First-principles data

* AlGaN₂ (space group R-3m): PBEsol (remark: doubtful) hole mass (harmonic mean over directions) 0.858 m_e
* Li3Sb (space group Fm-3m): PBE hole mass (harmonic mean over directions) 0.280 m_e
* InAl₂P₂Sb (space group I-4m2): mBJ hole mass (harmonic mean over directions) 0.295 m_e
* InGa₂AlP₄ (space group P-4m2): PBE+D4 hole mass (harmonic mean over directions) 0.231 m_e
* AlBAs₂ (space group P-4m2): PBEsol+SOC hole mass (harmonic mean over directions) 0.212 m_e
* zinc-blende AlAs (space group F-43m), -0.5% uniaxial strain along [001]: r2SCAN hole mass (harmonic mean over directions) 0.268 m_e, energy relative to the unstrained cell 0.151 meV/atom, uniaxial stress, positive in tension -0.404 GPa
* wurtzite AlN (space group P63mc): PBE hole mass (harmonic mean over directions) 0.651 m_e
* cubic perovskite CsHgF3 (space group Pm-3m), at 2.5 GPa: mBJ hole mass (harmonic mean over directions) 0.940 m_e
* zinc-blende GaP, at p = 1 GPa: PW91 hole mass (harmonic mean over directions) 0.209 m_e; vs measured: GaP (F-43m) at ambient pressure: hole mass = 0.5 m_e (298 K)
* sylvite (KCl): LDA hole mass (harmonic mean over directions) 1.328 m_e, shear modulus (Hill average) 12.01 GPa, Young's modulus (Hill average) 31.08 GPa, elastic constant C11 61.96 GPa, elastic constant C12 6.80 GPa; vs measured: shear modulus = 10.2 GPa (polycrystal, 99% dense), Young's modulus = 24 GPa (298 K, forged single crystal), C11 = 40.69 GPa (NaCl type, single crystal, 298 K, adiabatic), C12 = 6.9 GPa (295 K)
* fluorite CdF2 (space group Fm-3m), +2.4% biaxial strain in the (001) plane, other dimensions held: MS2 (remark: doubtful) hole mass (harmonic mean over directions) 2.727 m_e
* MgGeN₂ (space group R3m): rSCAN (remark: doubtful) hole mass (harmonic mean over directions) 0.545 m_e